With PBEsol, we obtain for Cu-site Li (LiCu) in rhombohedral Pt₃CuAl₄ in R3, No. 146 (1 in 4) (remark: doubtful) a near-Fermi-level density of states (DOS, window half-width ≈ 0.4 eV) of 0.220 states/eV per atom. Calculations on S-site P (PS) (1-fold site) in a sheet of Bi₂OS₂ (12.5% P) with WC (remark: doubtful) yield an E_vac − EF of 5.21 eV.